Calculated properties

According to HSE06, magnesium manganese silicate (Pnma) has a theoretical minimum direct band gap of 4.59 eV. According to HSE06, InSbSe (Pnma) has a theoretical minimum direct band gap of 1.49 eV. According to HSE06, Sm$_3$GaO$_6$ (Cmc2$_1$) (remark: 4f levels left out) has a theoretical minimum direct band gap of 5.50 eV and a theoretical SOC-corrected band gap of 5.33 eV. At the HSE06 level, Ra$_5$CrN$_5$ (C2/m) shows a theoretical minimum direct band gap of 0.38 eV.